Computed values

According to LAK on r²SCAN geometries, a Zn atom (bonded to 4 O; 3.68 Å from the defect) at an O vacancy with one H 3.6 Å away (charge -1; as H on metal; the missing O was bonded to 4 Zn; the metals nearest to the vacant site are Zn at 1.6 Å, In at 1.6 Å, Zn at 1.9 Å, Zn at 3.3 Å and Zn at 3.5 Å) in a-In–Ga–Zn–O with cation ratio In:Ga:Zn = 1:3:6 (remark: such values missed their lab check; a learned potential made the glass; metals trap two of the electrons, and in HSE06 such forms are almost never as stable as charge +1) has a ⁶⁷Zn NQCC (C_Q) of 12.2 MHz.